First-principles data

| Compound | Symmetry | System | Functional | Calculated energy gap [eV] |
|---|---|---|---|---|
| InCu7O4 | C2/m | +1% uniaxial strain along [001], other dimensions held | HSE06+D4 | 1.4 |
| LuGaO3 | P3m1 | -3.6% biaxial strain in the (0001) plane, other dimensions held | WC | 1.3 |